First-principles data

crystal & system & theory & remark & desorption energy of the gaseous product [eV] \\
\hline
OH-terminated SiO$_2$(101) (α-cristobalite, single silanols, 4.9 OH nm⁻²) & etch step (*O)3Si(NH2) + HF(g) + H2O(g) → (*O)2SiF(NH2) + *OH + H2O(g) (HF breaking the Si-O back bond, with H2O as the proton's relay), A$_{cell}$ = 1.63 nm² & HSE06-D3(BJ)//r2SCAN+rVV10 with a CCSD(T) cluster correction & not checked against measurements; a better way to the gas may need less & 0.48 \\
Si(100)-(2×1), with one Cl on each dimer atom & etch step (*Si)2(*SiCl)Si• + Br2(g) → (*Si)2(*SiCl)SiBr + Br(g) (the dangling bond taking Br from Br2), 1.18 nm² cell & HSE06-D3(BJ)//r2SCAN+rVV10 & not checked against measurements & 0.32 \\